Computed values

| Crystal | Symmetry | Case | Method | Surface energy σ [J/m^2] |
|---|---|---|---|---|
| monoclinic lithium cadmium germanide (LiCdGe) | #14 | (1 0 2̄) facet | DFT-r2SCAN | 0.51 |
| rhombohedral Hg₅Te₄S(112̄3) surface | #160 | - | DFT-r2SCAN | 0.15 |